DFT results

Within PBEsol (partly with r2SCAN force constants) + T-matrix, the Pd_Si defect in 4H-SiC (4H structure, defect on Si_h with net charge -1 and 3 unpaired electrons) (remark: not checked against measurements; the defect's scattering is probably a little low; a weak resonance can come from the cell's size; leaves out scattering by the defect's spin or reorientation; from a small supercell, whose images affect the defect strongly) is found to have a resonance frequency for phonon scattering of 3.7 THz.